Relaxed structures from a DFT study of the Sb vacancy at the Al core of the 30° Shockley partial in AlSb (F-43m)

They can include metastable forms and reference structures, such as a clean host or a free molecule. Learned potentials proposed many of the starting structures, and made any amorphous part.

The defect in the perfect supercell (Al288Sb287, charge +2, net moment 1 μB), relaxed in r2SCAN:
575
Lattice="22.7057 -21.4071 0 22.7057 21.4071 0 0 0 17.4789" pbc="T T T"
Sb 22.709 -18.732 0.001
Al 25.232 -17.843 0.002
Sb 17.663 -15.162 0.001
Sb 25.227 -15.167 0.001
Al 20.185 -14.271 0.001
Al 27.748 -14.282 0.005
Sb 12.617 -11.595 0.001
Sb 20.184 -11.595 0.001
Sb 27.741 -11.602 0.003
Al 15.14 -10.703 0.001
Al 22.704 -10.703 0.002
Al 30.259 -10.729 0.033
Sb 15.139 -8.028 0.001
Sb 22.704 -8.028 0.001
Al 10.095 -7.138 0.001
Al 17.661 -7.136 0.001
Al 25.219 -7.13 0.003
Sb 10.094 -4.462 0.001
Sb 17.66 -4.46 0.001
Sb 25.221 -4.457 0.002
Sb 40.372 -4.455 0.005
Al 5.052 -3.57 0.001
Al 12.617 -3.572 0.001
Al 20.18 -3.567 0.002
Al 27.733 -3.554 0.009
Al 35.341 -3.541 0.033
Sb 5.049 -0.894 0.001
Sb 12.616 -0.895 0.001
Sb 20.183 -0.892 0.001
Sb 27.748 -0.884 0.002
Sb 35.325 -0.877 0.002
Sb 42.894 -0.89 0.002
Al 0.008 0 0.001
Al 7.572 -0.007 0.001
Al 15.138 -0.005 0.001
Al 22.703 0.002 0.002
Al 30.267 0.009 0.003
Al 37.854 0.01 0.005
Sb 7.57 2.672 0.002
Sb 15.14 2.674 0.001
Sb 22.707 2.677 0.002
Sb 30.276 2.68 0.001
Sb 37.847 2.681 0.001
Al 10.093 3.553 0.001
Al 17.664 3.56 0.002
Al 25.229 3.57 0.002
Al 32.799 3.573 0.002
Al 40.372 3.571 0.002
Sb 10.091 6.239 0.005
Sb 17.668 6.238 0.004
Sb 25.232 6.244 0.001
Sb 32.8 6.245 0.001
Al 12.615 7.107 -0.001
Al 20.192 7.131 0.001
Al 27.755 7.136 0.001
Al 35.324 7.138 0.001
Sb 12.637 9.819 0.036
Sb 20.193 9.808 0.004
Sb 27.756 9.811 0.001
Al 22.718 10.703 0.002
Al 30.279 10.703 0.001
Sb 15.14 13.358 0.036
Sb 22.711 13.378 0.001
Sb 30.278 13.378 0.001
Al 17.689 14.283 -0.001
Al 25.237 14.271 0.001
Sb 25.234 16.946 0.001
Al 20.199 17.845 0.001
Al 32.663 -7.039 0.229
Al 21.45 -17.838 2.186
Sb 21.446 -15.163 2.186
Sb 29.009 -15.172 2.188
Al 16.402 -14.27 2.186
Al 23.968 -14.274 2.187
Sb 16.401 -11.595 2.186
Sb 23.965 -11.597 2.186
Sb 31.526 -11.613 2.203
Al 11.356 -10.704 2.186
Al 18.922 -10.703 2.186
Al 26.483 -10.707 2.192
Sb 11.356 -8.029 2.186
Sb 18.923 -8.027 2.186
Sb 26.487 -8.031 2.183
Sb 34.09 -8.048 2.203
Al 13.878 -7.137 2.186
Al 21.442 -7.134 2.187
Al 29 -7.125 2.205
Al 36.599 -7.104 2.212
Sb 6.311 -4.462 2.186
Sb 13.878 -4.462 2.186
Sb 21.442 -4.459 2.187
Sb 29.009 -4.455 2.184
Sb 36.597 -4.442 2.203
Al 8.834 -3.572 2.186
Al 16.399 -3.57 2.186
Al 23.96 -3.563 2.189
Al 31.523 -3.557 2.205
Al 39.126 -3.552 2.194
Sb 1.265 -0.893 2.186
Sb 8.832 -0.895 2.186
Sb 16.4 -0.893 2.186
Sb 23.966 -0.889 2.187
Sb 31.54 -0.885 2.183
Sb 39.112 -0.883 2.188
Al 3.789 -0.004 2.186
Al 11.355 -0.007 2.186
Al 18.922 -0.002 2.187
Al 26.485 0.006 2.188
Al 34.062 0.011 2.192
Al 41.639 0.007 2.187
Sb 3.785 2.672 2.186
Sb 11.354 2.672 2.187
Sb 18.924 2.674 2.187
Sb 26.491 2.679 2.187
Sb 34.062 2.682 2.186
Sb 41.632 2.68 2.186
Al 6.307 3.557 2.188
Al 13.876 3.559 2.184
Al 21.446 3.566 2.187
Al 29.013 3.571 2.187
Al 36.586 3.573 2.187
Sb 13.88 6.244 2.19
Sb 21.449 6.242 2.187
Sb 29.016 6.244 2.186
Sb 36.585 6.246 2.186
Al 8.824 7.113 2.194
Al 16.407 7.127 2.186
Al 23.972 7.135 2.186
Al 31.539 7.137 2.186
Sb 16.408 9.807 2.193
Sb 23.973 9.81 2.187
Sb 31.539 9.811 2.186
Al 11.331 10.679 2.212
Al 18.935 10.701 2.186
Al 26.497 10.702 2.186
Sb 18.925 13.377 2.189
Sb 26.494 13.378 2.186
Al 21.454 14.275 2.184
Al 29.018 14.269 2.186
Sb 21.45 16.948 2.186
Al 23.976 17.839 2.186
Sb 22.709 -18.731 4.371
Al 25.231 -17.843 4.371
Sb 17.663 -15.161 4.371
Sb 25.228 -15.167 4.371
Al 20.186 -14.27 4.371
Al 27.748 -14.279 4.373
Sb 12.618 -11.595 4.371
Sb 20.184 -11.595 4.37
Sb 27.745 -11.601 4.373
Al 15.14 -10.703 4.371
Al 22.704 -10.703 4.371
Al 30.26 -10.709 4.383
Sb 15.14 -8.028 4.371
Sb 22.708 -8.028 4.37
Sb 30.273 -8.033 4.373
Al 10.095 -7.138 4.371
Al 17.662 -7.135 4.372
Al 25.226 -7.131 4.373
Al 32.782 -7.123 4.387
Sb 10.094 -4.462 4.371
Sb 17.66 -4.459 4.371
Sb 25.228 -4.458 4.37
Sb 32.804 -4.455 4.373
Sb 40.376 -4.455 4.375
Al 5.051 -3.571 4.37
Al 12.616 -3.572 4.37
Al 20.181 -3.567 4.372
Al 27.744 -3.561 4.375
Al 35.323 -3.55 4.383
Sb 5.048 -0.895 4.371
Sb 12.616 -0.895 4.37
Sb 20.183 -0.892 4.372
Sb 27.752 -0.889 4.37
Sb 35.326 -0.881 4.373
Sb 42.895 -0.889 4.371
Al 0.008 0.001 4.371
Al 7.571 -0.008 4.371
Al 15.137 -0.003 4.37
Al 22.704 0.002 4.372
Al 30.272 0.003 4.373
Al 37.851 0.01 4.373
Sb 7.569 2.67 4.371
Sb 15.138 2.676 4.37
Sb 22.707 2.677 4.372
Sb 30.278 2.676 4.369
Sb 37.848 2.682 4.371
Al 10.091 3.555 4.372
Al 17.662 3.564 4.371
Al 25.229 3.57 4.372
Al 32.799 3.573 4.371
Al 40.372 3.572 4.371
Sb 10.092 6.234 4.375
Sb 17.664 6.242 4.372
Sb 25.232 6.244 4.372
Sb 32.801 6.246 4.37
Al 12.612 7.124 4.374
Al 20.188 7.134 4.37
Al 27.755 7.135 4.371
Al 35.324 7.138 4.371
Sb 12.62 9.805 4.378
Sb 20.188 9.81 4.372
Sb 27.756 9.81 4.371
Al 15.142 10.702 4.373
Al 22.713 10.703 4.37
Al 30.279 10.703 4.371
Sb 15.147 13.378 4.378
Sb 22.708 13.379 4.37
Sb 30.277 13.378 4.371
Al 17.672 14.279 4.374
Al 25.234 14.271 4.37
Sb 25.233 16.946 4.37
Al 20.196 17.845 4.372
Al 21.449 -17.838 6.556
Sb 21.446 -15.163 6.556
Sb 29.011 -15.17 6.556
Al 16.403 -14.269 6.556
Al 23.967 -14.274 6.556
Sb 16.402 -11.594 6.556
Sb 23.964 -11.598 6.556
Sb 31.535 -11.604 6.556
Al 11.357 -10.704 6.556
Al 18.923 -10.702 6.556
Al 26.482 -10.706 6.556
Sb 11.356 -8.029 6.556
Sb 18.925 -8.027 6.556
Sb 26.49 -8.03 6.556
Sb 34.068 -8.032 6.555
Al 13.878 -7.137 6.556
Al 21.446 -7.134 6.556
Al 29.004 -7.129 6.555
Al 36.587 -7.125 6.555
Sb 6.31 -4.463 6.556
Sb 13.877 -4.461 6.556
Sb 21.445 -4.459 6.556
Sb 29.013 -4.457 6.556
Sb 36.591 -4.453 6.556
Al 8.833 -3.573 6.556
Al 16.398 -3.568 6.556
Al 23.964 -3.565 6.556
Al 31.529 -3.559 6.556
Al 39.115 -3.556 6.556
Sb 1.266 -0.893 6.556
Sb 8.832 -0.896 6.556
Sb 16.399 -0.891 6.556
Sb 23.968 -0.891 6.556
Sb 31.54 -0.888 6.556
Sb 39.112 -0.885 6.556
Al 3.789 -0.004 6.556
Al 11.354 -0.008 6.556
Al 18.921 -0.001 6.556
Al 26.488 0.003 6.556
Al 34.06 0.012 6.556
Al 41.637 0.006 6.556
Sb 3.786 2.672 6.556
Sb 11.355 2.67 6.556
Sb 18.923 2.676 6.555
Sb 26.492 2.677 6.556
Sb 34.062 2.683 6.556
Sb 41.632 2.679 6.556
Al 6.307 3.559 6.556
Al 13.876 3.56 6.556
Al 21.445 3.568 6.556
Al 29.015 3.567 6.556
Al 36.586 3.574 6.556
Sb 13.879 6.24 6.555
Sb 21.447 6.244 6.555
Sb 29.017 6.242 6.556
Sb 36.585 6.247 6.556
Al 8.825 7.124 6.556
Al 16.402 7.131 6.555
Al 23.971 7.136 6.555
Al 31.539 7.137 6.556
Sb 16.403 9.81 6.555
Sb 23.971 9.811 6.555
Sb 31.539 9.811 6.556
Al 11.346 10.698 6.555
Al 18.929 10.704 6.555
Al 26.495 10.703 6.555
Sb 18.928 13.379 6.555
Sb 26.491 13.378 6.555
Al 21.453 14.274 6.555
Al 29.016 14.269 6.555
Sb 21.452 16.948 6.555
Al 23.977 17.84 6.556
Sb 22.709 -18.731 8.74
Al 25.231 -17.843 8.74
Sb 17.663 -15.161 8.74
Sb 25.228 -15.167 8.74
Al 20.186 -14.27 8.74
Al 27.748 -14.279 8.738
Sb 12.618 -11.595 8.741
Sb 20.184 -11.595 8.741
Sb 27.745 -11.601 8.738
Al 15.14 -10.703 8.74
Al 22.704 -10.703 8.74
Al 30.261 -10.709 8.729
Sb 15.14 -8.028 8.74
Sb 22.708 -8.028 8.742
Sb 30.273 -8.033 8.738
Al 10.095 -7.138 8.74
Al 17.662 -7.135 8.74
Al 25.227 -7.131 8.738
Al 32.782 -7.123 8.724
Sb 10.094 -4.462 8.74
Sb 17.66 -4.459 8.74
Sb 25.228 -4.458 8.741
Sb 32.804 -4.455 8.739
Sb 40.376 -4.455 8.736
Al 5.051 -3.571 8.741
Al 12.616 -3.572 8.741
Al 20.181 -3.567 8.739
Al 27.744 -3.561 8.736
Al 35.323 -3.55 8.729
Sb 5.048 -0.895 8.74
Sb 12.616 -0.895 8.741
Sb 20.183 -0.892 8.74
Sb 27.752 -0.889 8.741
Sb 35.326 -0.881 8.738
Sb 42.895 -0.889 8.74
Al 0.008 0.001 8.74
Al 7.571 -0.008 8.74
Al 15.137 -0.003 8.741
Al 22.704 0.002 8.739
Al 30.272 0.003 8.738
Al 37.851 0.01 8.738
Sb 7.569 2.67 8.74
Sb 15.138 2.676 8.741
Sb 22.707 2.677 8.739
Sb 30.278 2.676 8.742
Sb 37.848 2.682 8.74
Al 10.091 3.555 8.739
Al 17.662 3.564 8.74
Al 25.229 3.57 8.739
Al 32.799 3.573 8.74
Al 40.372 3.572 8.74
Sb 10.092 6.235 8.737
Sb 17.664 6.242 8.739
Sb 25.232 6.244 8.739
Sb 32.801 6.246 8.741
Al 12.612 7.124 8.737
Al 20.188 7.134 8.74
Al 27.755 7.135 8.74
Al 35.324 7.138 8.74
Sb 12.62 9.805 8.732
Sb 20.188 9.81 8.739
Sb 27.756 9.81 8.74
Al 15.142 10.702 8.737
Al 22.713 10.703 8.74
Al 30.279 10.703 8.74
Sb 15.147 13.378 8.732
Sb 22.708 13.379 8.741
Sb 30.277 13.378 8.74
Al 17.672 14.279 8.737
Al 25.234 14.271 8.741
Sb 25.233 16.946 8.741
Al 20.196 17.845 8.739
Al 21.45 -17.838 10.925
Sb 21.446 -15.163 10.925
Sb 29.009 -15.172 10.923
Al 16.402 -14.27 10.925
Al 23.968 -14.274 10.924
Sb 16.401 -11.595 10.926
Sb 23.965 -11.597 10.925
Sb 31.526 -11.613 10.909
Al 11.356 -10.704 10.925
Al 18.922 -10.703 10.925
Al 26.483 -10.707 10.92
Sb 11.356 -8.029 10.925
Sb 18.923 -8.027 10.925
Sb 26.488 -8.031 10.929
Sb 34.091 -8.048 10.908
Al 13.878 -7.137 10.925
Al 21.442 -7.134 10.924
Al 29.001 -7.124 10.906
Al 36.599 -7.104 10.899
Sb 6.311 -4.462 10.925
Sb 13.878 -4.462 10.925
Sb 21.442 -4.459 10.925
Sb 29.009 -4.455 10.927
Sb 36.597 -4.442 10.909
Al 8.834 -3.572 10.925
Al 16.399 -3.569 10.925
Al 23.96 -3.563 10.923
Al 31.523 -3.558 10.906
Al 39.125 -3.552 10.917
Sb 1.265 -0.893 10.925
Sb 8.832 -0.895 10.925
Sb 16.4 -0.893 10.925
Sb 23.966 -0.89 10.925
Sb 31.54 -0.886 10.928
Sb 39.112 -0.883 10.923
Al 3.789 -0.004 10.925
Al 11.355 -0.007 10.926
Al 18.922 -0.002 10.924
Al 26.485 0.006 10.923
Al 34.062 0.011 10.92
Al 41.639 0.007 10.924
Sb 3.785 2.672 10.925
Sb 11.354 2.672 10.925
Sb 18.924 2.674 10.924
Sb 26.491 2.679 10.924
Sb 34.062 2.682 10.925
Sb 41.632 2.68 10.925
Al 6.307 3.557 10.924
Al 13.876 3.559 10.927
Al 21.447 3.566 10.924
Al 29.013 3.571 10.924
Al 36.586 3.573 10.924
Sb 13.881 6.243 10.921
Sb 21.449 6.242 10.924
Sb 29.016 6.244 10.925
Sb 36.585 6.246 10.925
Al 8.824 7.113 10.917
Al 16.407 7.126 10.925
Al 23.972 7.135 10.925
Al 31.539 7.137 10.925
Sb 16.409 9.806 10.917
Sb 23.973 9.81 10.924
Sb 31.539 9.811 10.925
Al 11.331 10.679 10.899
Al 18.935 10.701 10.925
Al 26.497 10.702 10.925
Sb 18.925 13.377 10.921
Sb 26.494 13.378 10.925
Al 21.455 14.275 10.927
Al 29.018 14.269 10.925
Sb 21.45 16.948 10.924
Al 23.976 17.839 10.926
Al 32.665 -7.04 12.883
Sb 22.709 -18.732 13.11
Al 25.232 -17.843 13.11
Sb 17.663 -15.162 13.11
Sb 25.227 -15.166 13.11
Al 20.185 -14.271 13.11
Al 27.748 -14.282 13.106
Sb 12.617 -11.595 13.11
Sb 20.184 -11.595 13.11
Sb 27.741 -11.602 13.109
Al 15.14 -10.703 13.11
Al 22.704 -10.703 13.11
Al 30.259 -10.729 13.079
Sb 15.139 -8.028 13.11
Sb 22.704 -8.028 13.11
Sb 30.245 -8.05 13.129
Al 10.095 -7.138 13.11
Al 17.661 -7.136 13.11
Al 25.219 -7.13 13.108
Sb 10.094 -4.462 13.11
Sb 17.66 -4.46 13.11
Sb 25.221 -4.457 13.109
Sb 40.372 -4.455 13.106
Sb 32.81 -4.422 13.129
Al 5.052 -3.57 13.11
Al 12.617 -3.572 13.11
Al 20.18 -3.567 13.11
Al 27.733 -3.554 13.103
Al 35.341 -3.542 13.079
Sb 5.049 -0.894 13.11
Sb 12.616 -0.895 13.11
Sb 20.183 -0.892 13.11
Sb 27.748 -0.884 13.109
Sb 35.325 -0.877 13.109
Sb 42.894 -0.89 13.109
Al 0.008 0 13.11
Al 7.572 -0.007 13.11
Al 15.138 -0.005 13.11
Al 22.703 0.002 13.109
Al 30.267 0.009 13.108
Al 37.853 0.01 13.106
Sb 7.57 2.672 13.109
Sb 15.14 2.674 13.11
Sb 22.707 2.677 13.11
Sb 30.276 2.68 13.11
Sb 37.847 2.681 13.11
Al 10.093 3.553 13.11
Al 17.664 3.56 13.109
Al 25.229 3.57 13.11
Al 32.799 3.573 13.11
Al 40.372 3.571 13.11
Sb 10.091 6.239 13.106
Sb 17.668 6.238 13.107
Sb 25.232 6.244 13.11
Sb 32.8 6.246 13.11
Al 12.615 7.107 13.111
Al 20.192 7.131 13.11
Al 27.755 7.136 13.11
Al 35.324 7.138 13.11
Sb 12.638 9.818 13.073
Sb 20.193 9.808 13.107
Sb 27.756 9.811 13.11
Al 15.176 10.678 13.115
Al 22.718 10.703 13.109
Al 30.279 10.703 13.11
Sb 15.141 13.358 13.073
Sb 22.711 13.378 13.11
Sb 30.278 13.378 13.11
Al 17.69 14.283 13.111
Al 25.237 14.271 13.11
Sb 25.234 16.946 13.11
Al 20.199 17.845 13.11
Al 21.449 -17.84 15.295
Sb 21.445 -15.164 15.295
Sb 29.008 -15.165 15.295
Al 16.402 -14.27 15.295
Al 23.967 -14.274 15.295
Sb 16.401 -11.595 15.295
Sb 23.965 -11.597 15.295
Sb 31.493 -11.591 15.295
Al 11.356 -10.704 15.295
Al 18.922 -10.703 15.295
Al 26.483 -10.706 15.295
Sb 11.356 -8.029 15.295
Sb 18.922 -8.028 15.295
Sb 26.478 -8.03 15.295
Al 13.878 -7.138 15.295
Al 21.442 -7.134 15.295
Al 28.979 -7.106 15.295
Al 36.861 -7.033 15.293
Sb 6.311 -4.462 15.295
Sb 13.878 -4.462 15.295
Sb 21.442 -4.459 15.295
Sb 28.992 -4.443 15.295
Sb 36.565 -4.418 15.295
Al 8.834 -3.572 15.295
Al 16.399 -3.57 15.295
Al 23.959 -3.562 15.295
Al 39.135 -3.556 15.295
Al 31.498 -3.543 15.295
Sb 1.267 -0.892 15.295
Sb 8.833 -0.895 15.295
Sb 16.4 -0.893 15.295
Sb 23.965 -0.889 15.295
Sb 31.536 -0.878 15.295
Sb 39.106 -0.884 15.295
Al 3.791 -0.002 15.295
Al 11.355 -0.009 15.295
Al 18.922 -0.003 15.295
Al 26.483 0.007 15.295
Al 34.061 0.01 15.295
Al 41.639 0.003 15.295
Sb 3.787 2.675 15.295
Sb 11.355 2.671 15.295
Sb 18.925 2.674 15.295
Sb 26.491 2.679 15.295
Sb 34.062 2.681 15.295
Sb 41.63 2.677 15.295
Al 6.311 3.559 15.295
Al 13.878 3.555 15.295
Al 21.447 3.566 15.295
Al 29.013 3.571 15.295
Al 36.586 3.573 15.295
Sb 13.883 6.24 15.295
Sb 21.45 6.242 15.295
Sb 29.016 6.245 15.295
Sb 36.585 6.246 15.295
Al 8.831 7.105 15.295
Al 16.413 7.115 15.295
Al 23.973 7.135 15.295
Al 31.539 7.137 15.295
Sb 16.424 9.796 15.295
Sb 23.973 9.81 15.295
Sb 31.539 9.811 15.295
Al 11.351 10.407 15.294
Al 18.948 10.699 15.295
Al 26.497 10.703 15.295
Sb 18.929 13.376 15.295
Sb 26.494 13.378 15.295
Al 21.46 14.275 15.295
Al 29.019 14.269 15.295
Sb 21.451 16.949 15.295
Al 23.978 17.84 15.295
Sb 30.244 -8.05 17.462
Sb 32.81 -4.421 17.461
Al 15.175 10.679 17.474
